We ran DFT (PBEsol) on the band of the bend of OH bonded to Si (mixed with the Si-O stretch of OH bonded to Si; the 4th highest in wavenumber of 4 such; one mode per cell) at the reacting site after the step O-H* + Si(nPr)(OMe)3 → O-Si(nPr)(OMe)2* + MeOH on α-cristobalite SiO2(101) with 4.9 single silanols per nm² (1.6 nm² cell) (remark: such values missed their lab check in r2SCAN+rVV10; the product may have lower forms) and found that its harmonic vibrational frequency is 886 1/cm.
We ran DFT (r2SCAN) on a Ga atom (bonded to 5 O; 3.66 Å from the defect) at an O vacancy holding one H (charge +1; as H on metal; the missing O was bonded to 3 Ga; nearest metals Ga at 2.0 Å, Ga at 2.0 Å, Ga at 2.2 Å, Ga at 3.1 Å and Ga at 3.3 Å) in non-crystalline Ga2O3 (remark: such values missed their lab check; a learned potential made the glass; the sign means little, as η is near 1) and found that its gallium-71 quadrupolar coupling C_Q is 18.5 MHz and its electric-field-gradient (EFG) asymmetry η is 0.94.